Computed values

ZnRh2Nb [#139], [001], [110] shear strain component = +5.4% by r²SCAN-L -> density of states within about 0.2 eV of the Fermi energy 0.400 states/eV per atom, mean carrier speed at the Fermi energy 5.295 10⁵ m/s, E(ε) − E(0) 13.67 meV/atom, tangential stress 5.451 GPa
ZnAgZr [#189] by BEEF-vdW -> density of states within about 0.2 eV of the Fermi energy 0.857 states/eV per atom